Computed values

| formula | system | functional | remark | energy of segregation to the TaN free surface created by fracture, from a substitutional site in bulk CoSi2 (negative if exothermic) [eV] |
|---|---|---|---|---|
| manganese substituted for silicon at the coincidence interface between silicon-terminated CoSi2(111) and nitrogen-terminated WC-structured TaN(0001) | one solute atom per 0.86 nm², with TaN strained -2.2% and -2.2% to fit a 7:12 surface-cell match at 10.9° rotation | r2SCAN | not checked against measurements; an idealized interface, with no sites tried inside the TaN; a lower structure may exist; the clean interface may be only metastable; the conductor would break within itself first; the fracture surfaces are metastable | -1.06 |